Simulation summary

non-crystalline In–Ga–Zn oxide with [In]:[Ga]:[Zn] = 2:3:1, O atom (bonded to 1 In and 2 Ga at 1.81 to 2.06 Å), no defects, quench #3 | LAK on r²SCAN geometries (remark: such values missed their lab check; a learned potential made the glass) | ¹⁷O QCC (C_Q) 5.70 MHz